Calculations on the 180-degree domain wall lying in (010) in ferroelectric Pca21 Hf0.5Zr0.5O2 (with the tetragonal pattern kept and the polar layers in register, cations ordered in planes that alternate along c) with r²SCAN+rVV10 (remark: not checked against measurements) yield a calculated band gap E_g (of a single domain, on the supercell's k-mesh) of 4.51 eV, a calculated band gap E_g (with the walls, on the supercell's k-mesh) of 4.44 eV, a valence-band offset relative to a single domain of 0.08 eV and an E_c − E_c(single domain) of 0.02 eV.

Calculations on polar orthorhombic (Pca21) HfO2 with Al on 6.25% of the cation sites, Sc on 6.25% of the cation sites and compensating vacancies on 3.12% of the O sites (stress-free, one quasi-random Hf28Al2Sc2O62 cell) with DFT-HSE06 (remark: not checked against measurements; the polar phase is strongly distorted) yield a calculated band gap E_g (counting any defect levels) of 5.84 eV.

Calculations on a 4-monolayer-thick WS2 film stacked AbA/BcB/CbC/AcA from bottom to top (atomic planes listed from the bottom, A/B/C for anions and a/b/c for cations) with HSE06 on r²SCAN+rVV10 geometries (remark: not checked against measurements) yield a calculated band gap E_g of 1.72 eV.

Calculations on layered hexagonal phase of Al0.67Sc0.33N with a lanthanum cation fraction of 16.7%, constrained to stay flat (ε_xx = ε_yy = +2% referred to the wurtzite phase's (0001) plane, one SQS realization, Al24Sc16La8N48) with DFT-r2SCAN (remark: the same calculation in HSE06 missed its lab check) yield a calculated band gap E_g (counting any defect levels) of 1.47 eV.

With DFT-PBEsol, we obtain for perovskite-phase SrTiO3 with 1 magnesium and 2 niobium co-substituted for titanium in every 8 formula units (lowest-energy config. found, stress σ = 0, s.g. P1) (remark: not checked against measurements; its symmetry isn't settled) a calculated band gap E_g of 2.05 eV.

Calculations on Ga,Nb co-doped antipolar orthorhombic Pbca HfO2 with 12.5% Ga and 12.5% Nb on the cation sites (0 GPa, Hf24Ga4Nb4O64 quasirandom supercell, single configuration) with HSE06 on r²SCAN+rVV10 geometries (remark: not checked against measurements) yield a calculated band gap E_g (counting any defect levels) of 4.52 eV.

Calculations on hexagonal wurtzite ZnO with 2.08% anion-site Se doping (no external stress, supercell composition Zn48O47Se) with DFT-r2SCAN (remark: the same calculation in HSE06 missed its lab check) yield a calculated band gap E_g (counting any defect levels) of 1.12 eV.

Calculations on monoclinic ZrO2, space group P21/c, doped with strontium (3.12% of cation sites) and containing 1.56% compensating oxygen vacancies (coherent with the (001) plane of the polar phase at 0% biaxial strain, in its own most stable orientation, one SQS supercell (Zr31SrO63)) with r²SCAN+rVV10 (remark: not checked against measurements) yield a calculated band gap E_g (counting any defect levels) of 4.16 eV.